{"compound": "Sn4Ge4SeSTe6", "space_group": "No. 2", "method": "DFT-r2SCAN", "remark": "doubtful: the cell and its end members may not have kept one structure", "energy of mixing from Sn2Ge2SeTe3 and Sn2Ge2STe3 in the C2/m structure [meV/atom]": 0.270}